formula, space group, case, functional, remark, result
ring-opening step cyclo[CCCHCHCHCH]* -> CCHCHCHCHC* on the Ru(0001) surface, -, -, harmonic transition-state theory on RPBE//rev-vdW-DF2, -, "log10 of the rate constant of the forward reaction in s⁻¹ at 200 °C 4.9; log10 of the rate constant of the forward reaction in s⁻¹ at 300 °C 6.4; log10 of the rate constant of the forward reaction in s⁻¹ at 400 °C 7.4; log10(k_−1/s⁻¹), reverse step, T = 300 °C 3.8"
HfO2 on In-terminated InP(001), -, Hf atom (bonded to 5 O at 1.96 to 2.11 Å; 2.0 Å into the amorphous HfO2 from the interface) in a stack, hybrid DFT (HSE06), one small model of the interface, net charge on Hf from ground-state IAO population analysis 1.58 e
monoclinic hafnium oxide, P21/c, "interstitial F (F_i), in its lowest form at each charge", hybrid DFT (HSE06), not checked against measurements, "ΔEf (q = -1, EF = E_VBM) at a hydrostatic volume change ΔV/V0 = -1.5% 72 meV; ΔEf (q = -1, EF = E_VBM) at a hydrostatic volume change ΔV/V0 = +1.5% -50 meV; change in defect formation energy at -2% biaxial strain in the (001) plane for charge state -1, with the Fermi level at the VBM 73 meV; change in defect formation energy at -1% strain under uniaxial stress along [100], charge state -1, Fermi level at the VBM 12 meV; change in defect formation energy at +1% strain under uniaxial stress along [100], charge state -1, Fermi level at the VBM -28 meV"
low quartz (silica), -, "Nb replacing Si (Nb_Si), net spin 2 μB at charge -1 and 1 μB at charge -2", hybrid DFT (HSE06), a lower electronic state was found; such energies were too low in their lab check, "vertical photoionization energy for electron emission from charge state -2 4.06 eV; vertical luminescence energy for valence-band hole capture, initial defect charge -2 3.77 eV"
Rh (rhodium), Fm-3m, "in tension along [110], other stresses relaxed", RPBE, -, true axial stress σt under 1% tensile strain 3.59 GPa; true axial stress σt under 2.5% tensile strain 8.22 GPa; true axial stress σt under 5% tensile strain 13.9 GPa; true axial stress σt under 7.5% tensile strain 17.0 GPa; true axial stress σt under 8.8% tensile strain 17.7 GPa; true axial stress σt under 10% tensile strain 17.9 GPa
Lu/F co-substituted anatase TiO2 with 1 Lu on the Ti sublattice and 1 F on the O sublattice per 8 f.u., -, "lowest arrangement found, stress-free, space group Cmm2", r2SCAN+rVV10, not checked against measurements; 4f levels left out, calculated band gap Eg 2.51 eV
Si (silicon), Fd-3m, "γ-line for a rigid shift of 1/6[11-2] on the (111) plane, in the glide set, beside an intrinsic fault, as in twinning", DFT (r2SCAN), not checked against measurements, "γus (normal relaxation only, referenced to perfect crystal) 1939 mJ/m²; fractional slip displacement at the energy maximum, relaxed only along the plane normal 0.5; peak restoring shear stress from the GSFE curve, normal-only relaxation 28.32 GPa; generalised planar fault energy at full slip, measured from the fault-free crystal, with relaxation restricted to the normal direction 42.2 mJ/m²"
pair of neutral H and Y atoms in vacuum, -, "lowest electronic state found, classical scattering by the repulsive part of the potential, by centre-of-mass energy", scalar-relativistic MP2, not checked against measurements, diffusion cross-section Q⁽¹⁾ at E = 100 eV 1.11 Å²; diffusion cross-section Q⁽¹⁾ at E = 300 eV 0.492 Å²; diffusion cross-section Q⁽¹⁾ at E = 1000 eV 0.161 Å²; diffusion cross-section Q⁽¹⁾ at E = 3000 eV 0.0506 Å²